Calculated properties

When the reaction Al(CO)2* + 3 F* → Al vacancy + AlF3(CO)2(g) at a top Al atom (originally bonded to 3 F and 3 O) on fluorinated α-phase Al2O3(0001) with 10.2 F per square nanometre (rebuilt surface, 1.37 nm² simulation cell) is calculated with r2SCAN+rVV10 (remark: not checked against measurements; a state may be metastable; the starting site has a lower form; the surface has many rebuilt forms, and lower ones may exist), the desorption energy of the etch product is 4.49 eV.